First-principles data

| Crystal | Symmetry | System | Theory | Remark | Result |
|---|---|---|---|---|---|
| a-InGaZnO4 cooled at a rate of 270 × 10¹² K/s | - | Zn atom (neighbours O at 1.87, 2.00 and 2.12 Å; H at 1.64 Å; nearest metal Ga at 2.95 Å; 1.64 Å from the defect) at interstitial H (charge -1; as H on metal; nearest metals Zn at 1.6 Å, In at 2.1 Å, Ga at 2.3 Å, Ga at 2.9 Å and Ga at 3.0 Å) | DFT (r2SCAN) | such values missed their lab check; a learned potential made the glass; usually not the lowest form at this charge | ⁶⁷Zn NMR quadrupolar coupling parameter C_Q 25.3 MHz; EFG asymmetry parameter η 0.67 |
| α-cristobalite SiO2(101) with 4.9 single silanols per nm² | - | C atom (in C4H12NSi; bonded to 3 H and Si; one of 2 alike) of the adsorbed product of the step O-H* + SiMe2(NMe2)2 → O-SiMe2(NMe2)* + HNMe2, coverage 0.61 per nm² | r²SCAN ΔSCF on r²SCAN+rVV10 geometries | not checked against measurements; the product may have lower forms | C 1s core-level binding energy minus that of C bonded to 3 H and one Si in SiMe2(NMe2)2(g) 0.49 eV; ΔBE_initial(C 1s) vs. C bonded to 3 H and Si in SiMe2(NMe2)2(g) 0.90 eV; C 1s final-state shift referenced to C bonded to 3 H and Si in the free Me2Si(NMe2)2 molecule -0.41 eV |
| (001) silicon with Al2O3 over an interlayer of SiO2 | - | O atom (bonded to 2 Si at 1.59 to 1.61 Å with an angle of 148°; 1.6 Å into the amorphous SiO2 from the Si/SiO2 interface at the channel's lower face) in a stack | HSE06 ΔSCF | atoms' shifts narrowly missed their lab check; one small model of the interface | O 1s core-level shift relative to the mean binding energy inside the amorphous SiO2 on the channel's top face -0.54 eV |
| SiHCH3* → CH3* + SiH* on the Si-terminated TiSi(210) surface (b < c < a) | - | - | optB88-vdW//rev-vdW-DF2 | not checked against measurements | reaction energy with each species adsorbed separately 0.73 eV |
| bare Ge(100), with buckled dimers (p(2×2)) versus amorphous SiO2 with 4.1 OH per nm² | - | initial uptake of SiH3Cl with no inhibitor, precursor at 10 Pa | transition-state theory on optB88-vdW//r²SCAN+rVV10 (no better than guessing on published processes) | r2SCAN+rVV10 missed its lab check on sticking probabilities; first steps on ideal surfaces, not a film's selectivity; one patch of a glass that a learned potential made; the limits are for a further step that takes 1 s or no time; the slab has a lower form; this approach missed its lab check on selectivity | log10 relative uptake rate (bare Ge vs. SiO2, 400 °C, lower limit) 1.5; log10 relative uptake rate (bare Ge vs. SiO2, 500 °C, lower limit) -0.1; log10 relative uptake rate (bare Ge vs. SiO2, 600 °C, lower limit) -1.4; upper limit of log10 selectivity (ratio of uptake rates) for bare Ge over SiO2 at 400 °C 4.2; upper limit of log10 selectivity (ratio of uptake rates) for bare Ge over SiO2 at 500 °C 3.7; upper limit of log10 selectivity (ratio of uptake rates) for bare Ge over SiO2 at 600 °C 3.3 |
| reaction cyclo[CH(SiH2)CHCHCHCH]* → cyclo[CH(SiH)CHCHCHCH]* + H* on Si-terminated ZrSi2(021) (axes c < a < b) | - | - | optB88-vdW//rev-vdW-DF2 | the same calculation in rev-vdW-DF2 missed its lab check | intrinsic activation energy of the surface step, from the adsorbed reactant 0.58 eV |
| Mo | Im-3m | Ta on Mo's site next to a vacancy of Mo, in the lowest form on its migration path | RPBE | a rival form or path lies close; the same calculation in PBEsol missed its lab check | lowest eigenvalue of the elastic dipole tensor (positive for lattice expansion) -5.3 eV; intermediate eigenvalue of the elastic dipole tensor (positive for lattice expansion) -5.3 eV; P_1 (elastic dipole principal values ordered P_1 ≥ P_2 ≥ P_3, positive for dilatation of the crystal) -5.1 eV |
| gaseous NH2I | - | name: iodoamine | ωB97M-V//ωB97X-D3(BJ) | not checked against measurements | AIE 8.90 eV; vertical EA -0.02 eV; adiabatic electron affinity (anion is a weakly bound complex of fragments) 1.51 eV; VDE (fragmented anion, loosely held together) 3.30 eV |
| RP-structured Sr2TiO4 | - | film orientation: (001), biaxial strain: +0.5%, space group: I4/mmm, axes: ideal Ruddlesden-Popper cell with a ≤ b | DFT-PBEsol | the same calculation in r2SCAN+rVV10 missed its lab check; r2SCAN+rVV10 missed a lab check of how strain shifts anatase's soft mode | soft-mode frequency ω_s in the a direction 108 cm⁻¹; frequency of the b-polarised soft phonon 108 cm⁻¹; soft phonon frequency for polarization along c 212 cm⁻¹; Δε_soft/ε_ion along a 0.88; relative weight of the soft mode in the phonon part of the permittivity (E ∥ b) 0.88; relative contribution of the soft mode to the lattice dielectric constant along c 0.32 |
| elementary step cyclo-C5* → CCCCC* on the Ru(10-15) surface | - | ring-C5: a ring of bare carbon atoms | r²SCAN+rVV10//rev-vdW-DF2 | not checked against measurements | reaction energy with each species adsorbed separately -2.08 eV |
| the aqueous cleavage of the Si-H bond of SiH(SiH3)2-H (a cluster model of silicon) by OH⁻ | - | 1 further explicit water, etchant at 1 mol/L, associative path | ωB97M-V/C-PCM//B3LYP-D4 | this method missed its lab check; with so few waters the separated reactants lie too high, so the etchant seems too reactive | ΔG‡ at 25 °C (maximum rise in G from the reactants or any prior minimum) 38.5 kJ/mol; decadic logarithm of the Eyring–Polanyi rate per bond in s⁻¹ at 25 °C with etchant at 1 mol dm⁻³ 6.0 |
| [Au(C2H3N3)(H2O)]+ (solvent: water) | - | linear, singlet, ligand bound by 1 ring N, protonated at ring N; ligand, in any protonation state: 1,2,4-triazole | B3LYP-D4/C-PCM with 12 explicit outer waters | - | avg. d(Au–N_ring) 2.015 Å; Au–water bond distance (avg.) 2.056 Å; total number of HBs donated to the outer solvating waters 3; number of hydrogen bonds donated to the solute by outer-shell water molecules 1 |
| the gas-phase dissociation Nb(SiH3)F4⁻ → NbF4 + SiH3⁻ | - | - | ωB97M-V//ωB97X-D3(BJ) | not checked against measurements | dissociation energy (T = 0 K) 2.48 eV |
| cleavage of the SnH2–H bond in gas-phase SnH3 | - | - | r²SCAN-D4//ωB97X-D3(BJ) | not checked against measurements | BDE at 0 K 2.16 eV |
| disilicon dinitride oxide | Cmc2_1 | interstitial Sn (Sn_i) diffusion, path: the lowest for long-range travel along one line, charge +2 | DFT-PBEsol | not checked against measurements | diffusion barrier 0.92 eV; migration volume (positive if pressure raises the barrier) 1.8 Å^3; slope of migration energy vs. tensile biaxial strain in the (001) plane -25 meV/%; strain sensitivity of the diffusion (migration) barrier, ∂E_m/∂ε, uniaxial stress along [100], tension positive 21 meV/% |
| scandium trialuminide | Pm-3m | substitutional Fe on the Al sublattice at an anti-phase boundary on (111), fault vector 1/2[1-10] | PBEsol on r²SCAN geometries | not checked against measurements | E_seg at the site nearest the fault plane, negative for binding 0.201 eV; ΔE_seg (most favorable site near the fault, negative = segregation favored) -0.174 eV |